DFT results

Crystal & Space group & System & Functional & Remark & Surface energy [J/m²] \\
\hline
Mg3La2Co2 & C2/m & (100) surface, 5.0 Å film & DFT (PBEsol) & - & 0.71 \\
monoclinic NiPd$_2$F$_8$(100) slab & C2/m & 4.5-Å-thick slab & LDA+SOC & not the ground state; doubtful: it includes the strain energy of another functional's geometry & 0.88 \\
tetragonal NaRbSe(100) slab & P4/nmm & 4.8-Å-thick slab & PBEsol+D3(BJ) & doubtful: it includes the strain energy of another functional's geometry & 0.43 \\
tetragonal Ni$_2$CoW(100) slab & I4/mmm & 3.5-Å-thick slab & PET-OMat-S (machine-learned potential) & - & 2.66 \\
tetragonal Al$_2$PdZr$_2$(100) slab & P4/mbm & 16.2-Å-thick slab & r2SCAN meta-GGA & - & 1.94 \\
VCoGe & Pnma & (100) surface, 8.9 Å film & r2SCAN meta-GGA & - & 2.09 \\
rhombohedral Ru$_2$Mo$_4$NbTi(11-20) slab & R-3m & 11.0-Å-thick slab & PET-MAD-S 1.6 (machine-learned potential) & - & 2.56 \\
BeHgZn2S4 & R3m & (11-20) surface, 3.8 Å film & HSE06 hybrid DFT & - & 0.21 \\
tetragonal Ga$_2$CoIr(110) slab & P4/mmm & 6.3-Å-thick slab & DFT-LDA & doubtful: it includes the strain energy of another functional's geometry & 2.13 \\
tetragonal Rh$_2$LaSi$_2$N(100) slab & I4/mmm & 6.0-Å-thick slab & r2SCAN meta-GGA & - & 1.93 \\
tetragonal Ga$_2$Nb$_2$Hf(100) slab & P4/mbm & 14.0-Å-thick slab & PET-OMAD-S (machine-learned potential) & - & 2.42 \\
monoclinic SnZrS$_4$(100) slab & P2$_1$ & 12.5-Å-thick slab & DFT (PBEsol) & - & 0.53 \\